DFT results

| crystal | symmetry | system | theory | remark | result |
|---|---|---|---|---|---|
| C | - | two-dimensional (2D) nanosheet, bilayer, parallel stacking, C above a hollow site | PBE | doubtful | work function 4.29 eV |
| NaLiSb₂Se₄ | Pmm2 | 1/1 SL | MACE-MPA-0 (machine-learned potential) | - | energy of formation -0.63 eV/atom |